First-principles data

Formula	Case	Theory	Remark	Al-C bond length of the adsorbed species [angstrom]	C-H bond length of the adsorbed species [angstrom]
Al(CH3)2 adsorbate on Al-terminated Al3Ta(110) bearing 8.6 Cl atoms nm⁻²	surface cell area 1.4 nm²	rev-vdW-DF2	the surface itself rearranges; the layer has a lower arrangement that the search missed; may include a further rebuilding of the surface	1.95	1.10